{"formula": "β-Si₃N₄(0001) with mixed OH/NH termination (6.0 and 6.0 groups per nm², respectively)", "case": "reaction O-[C3H9Si]* + Ru(EtCp)2 → O-Ru(EtCp)* + [C3H9Si]EtCp (Ru(EtCp)2 = bis(ethylcyclopentadienyl)ruthenium) at a full inhibitor layer of (dimethylamino)trimethylsilane (bound by SiMe3(NMe2) + H* → SiC3H9* + C2H7N; 2.0 per nm²), less one molecule per cell,, 1.50 nm² supercell", "xc": "optB88-vdW//r2SCAN+rVV10", "remark": "not checked against measurements; from a constrained structure, not a true saddle; the slab has a lower form", "ΔETS (vs. separated reactants) [eV]": 4.40, "activation energy Ea referenced to the adsorbed state [eV]": 5.80}